Crystal  Case  Method  a-axis lattice constant [angstrom]  Mean nearest-neighbour distance [angstrom]  Thickness d from the bottommost to the topmost atom [angstrom]  Interlayer separation d (center to center) [angstrom]
SnSb2Se2Te2  sheet, two layers, turned 180°, Te over Sn  PBE+D3(BJ)  4.167  2.923  24.15  13.54